Simulation summary

- Zn4TeSSe2 (P222_1), 2 + 2 superlattice: DFT-HSE06 ρ 5.084 g/cm^3, average nearest-neighbor distance 2.451 Å, lattice parameter along the a axis 5.741 Å, b-axis length 11.46 Å, c lattice constant 5.750 Å, average distance from S to its 4 nearest neighbors 2.395 Å
- SrBaO4 (P-1), 2 + 2 superlattice: DFT-HSE06 ρ 5.131 g/cm^3, average nearest-neighbor distance 1.837 Å, lattice parameter along the a axis 3.752 Å, b-axis length 4.221 Å, c lattice constant 13.09 Å, average distance from Sr to its 8 nearest neighbors 2.603 Å
- Hf6Ge2N (P-31m): DFT-r2SCAN ρ 11.58 g/cm^3, average nearest-neighbor distance 2.397 Å, lattice parameter along the a axis 6.151 Å, c lattice constant 5.385 Å, average distance from Hf to its 3 nearest neighbors 2.517 Å
- Zr2SrBaAs4 (P-6m2), 1 + 1 superlattice: DFT-r2SCAN ρ 5.670 g/cm^3, average nearest-neighbor distance 2.876 Å, lattice parameter along the a axis 4.061 Å, c lattice constant 14.50 Å, average distance from Ba to its 6 nearest neighbors 3.235 Å, average distance from Sr to its 6 nearest neighbors 3.108 Å
- Pt3Pd3Ta2Mg4 (P4/mmm), 1 + 1 superlattice: DFT-r2SCAN ρ 11.99 g/cm^3, average nearest-neighbor distance 2.742 Å, average distance from Pt to its 12 nearest neighbors 2.822 Å, average distance from Pd to its 12 nearest neighbors 2.822 Å
- RhTa6Sb (Pm-3), 1 + 1 superlattice: DFT-r2SCAN ρ 15.34 g/cm^3, average nearest-neighbor distance 2.659 Å, lattice parameter along the a axis 5.215 Å, average distance from Rh to its 12 nearest neighbors 2.908 Å, average distance from Sb to its 12 nearest neighbors 2.923 Å
- Pd4TeS (P-3m1), 2 + 2 superlattice: DFT-r2SCAN ρ 9.085 g/cm^3, average nearest-neighbor distance 2.584 Å, lattice parameter along the a axis 3.716 Å, c lattice constant 17.89 Å, average distance from Te to its 6 nearest neighbors 2.653 Å, average distance from S to its 6 nearest neighbors 2.533 Å
- CdHgSeS (R3m), 1 + 1 superlattice: DFT-r2SCAN ρ 7.982 g/cm^3, average nearest-neighbor distance 2.776 Å, lattice parameter along the a axis 3.963 Å, c lattice constant 19.46 Å, average distance from Se to its 6 nearest neighbors 2.841 Å, average distance from S to its 6 nearest neighbors 2.770 Å
- CoNi (P4/nmm), 4 + 4 superlattice: DFT-PBEsol ρ 9.428 g/cm^3, average nearest-neighbor distance 2.442 Å, lattice parameter along the a axis 2.444 Å, c lattice constant 13.88 Å, average distance from Ni to its 12 nearest neighbors 2.450 Å, average distance from Co to its 12 nearest neighbors 2.444 Å
- Ge2BiAsSe2 (P2_1/m), 2 + 2 superlattice: r2SCAN+D3(BJ) ρ 5.976 g/cm^3, average nearest-neighbor distance 2.464 Å, lattice parameter along the a axis 6.977 Å, b-axis length 4.039 Å, c lattice constant 11.58 Å, β (conventional cell) 91.99 deg
- CuIr2Co2Fe3 (P4/mmm), 2 + 2 superlattice: DFT-PBEsol ρ 12.80 g/cm^3, average nearest-neighbor distance 2.463 Å, lattice parameter along the a axis 4.040 Å, c lattice constant 11.66 Å, average distance from Ir to its 12 nearest neighbors 2.662 Å, average distance from Co to its 12 nearest neighbors 2.558 Å
- Pd2ErYAs2P2 (P4mm), 1 + 1 superlattice: DFT-PBEsol ρ 7.824 g/cm^3, average nearest-neighbor distance 2.652 Å, lattice parameter along the a axis 3.905 Å, c lattice constant 9.477 Å, average distance from Er to its 12 nearest neighbors 3.019 Å, average distance from Y to its 12 nearest neighbors 3.032 Å